compound & symmetry & method & result & measured \\
\hline
PdCrO4 & I41md & DFT (r2SCAN) & resistivity times mean free path along worst axis 61.7 ×10⁻¹⁶ Ω m²; spin polarisation of current 100 % & - \\
InGaF4 & C2/c & r2SCAN+rVV10 shifted to the HSE06 gap & refractive index at long wavelengths 1.63; electronic permittivity 2.67; refractive index at 589 nm 1.68; birefringence at long wavelengths 0.040; birefringence at 589 nm 0.046; Abbe number 19 & - \\
SrAuZn & Pnma & DFT (r2SCAN) & mean Bader charge (Sr) 1.37 e; mean Bader charge (Au) -1.32 e; mean Bader charge (Zn) -0.05 e & - \\
HfZr2Ni2Pd2As4 & Pm & DFT (r2SCAN) & states at Fermi level with spin-orbit coupling 0.12 per eV per atom & - \\
ilmenite-type ZnMnO3 & - & r2SCAN+U & elastic constant (C15) -9.4 GPa & - \\
NiMn2O4 & Imma & r2SCAN+U & bulk modulus 175 GPa & NiMn2O4 (Fd-3m): bulk modulus = 206 GPa \\
Rb2BaHg2S4 & C2/m & hybrid DFT (HSE06) & calculated band gap 2.09 eV & - \\
Zr2CoNi & P-1 & DFT (r2SCAN) & states at the Fermi level 0.85 per eV per atom & - \\
CaY2Cu2AgIn3 & Amm2 & DFT (r2SCAN) & nearest neighbours (Cu–In) 2.79 Å; nearest neighbours (Ag–In) 2.84 Å; nearest neighbours (Y–Cu) 3.00 Å; nearest neighbours (Ca–Cu) 3.07 Å & - \\
Mn2Co3IrGa2 & P-4m2 & DFT (r2SCAN) & calculated band gap 0.00 eV & - \\
BaBiPtO6 & P312 & DFT (r2SCAN) & net moment 0.11 μB/atom & - \\
InAlSb2 & P-4m2 & GW (G0W0 from r2SCAN) & calculated band gap 1.39 eV & - \\
Pb2(SeO4)F2 & C2/c & DFT (r2SCAN) & mean Bader charge (Pb) 1.59 e; mean Bader charge (Se) 2.95 e; mean Bader charge (O) -1.13 e; mean Bader charge (F) -0.80 e & - \\
C10H10F2N6O6 & P21/c & r2SCAN+rVV10 & energy of formation -0.60 eV/atom & - \\
Ni2PtZn & I-4m2 & DFT (r2SCAN) & mean Bader charge (Ni) 0.16 e; mean Bader charge (Pt) -0.83 e; mean Bader charge (Zn) 0.51 e & - \\
MgPdPtGa & F-43m & DFT (r2SCAN) & permittivity at 633 nm (ε1) -8.1; permittivity at 633 nm (ε2) 6.0 & - \\